formula; case; theory; remark; result
missing sulfur atom with 2 added fluorine atoms near the monolayer-MoS2/amorphous-HfO2 interface; 1.5 Å inside the MoS2 monolayer, measured from interface 1; HSE06+D3(BJ); "one site in one model; one charge is only metastable; includes a wider rearrangement of the stack; this method missed its lab check"; (+1/0) charge transition level above the VBM of monolayer MoS2 -0.80 eV
V_O in amorphous In-Ga-Zn-O (In:Ga:Zn = 2:1:1 at. ratio); averaged over samples; HISS + transition-state theory with r2SCAN prefactors; "a learned potential made the glass; not checked against measurements"; "log₁₀(D / cm² s⁻¹) at 100 °C for EF = E_CBM, including trapping at q = 0 -21.9; log₁₀(D / cm² s⁻¹) at 200 °C for EF = E_CBM, including trapping at q = 0 -17.5"
reaction ScCp2Cl* → Sc(cyclo[CCHCHCHCH])CpCl* + H* on Al/Sc-terminated Al3Sc(111) precovered with 3.4 CH3CH(CH2)CH3 per nm²; surface cell area 2.03 nm²; harmonic transition-state theory on rev-vdW-DF2; "this method missed its lab check on clean surfaces' barriers; may be too fast, as any rise to the separated fragments isn't counted"; "200 °C forward rate constant, log10(k/s⁻¹) -3.3; 300 °C forward rate constant, log10(k/s⁻¹) -0.7; 400 °C forward rate constant, log10(k/s⁻¹) 1.2; log10 of the probability of reaction per impinging gas molecule at 300 °C, provided the layer does not block it -14.1"
ScF3(100) at its fivefold site; reaction Sc* + F* + CH3SH(g) → Sc(SCH3)* + HF(g) at a top Sc atom (originally bonded to 5 F), 1.62 nm² surface cell; r2SCAN+rVV10; "not checked against measurements; includes a rearrangement of the surface"; ligand uptake energy (negative = exothermic) 0.55 eV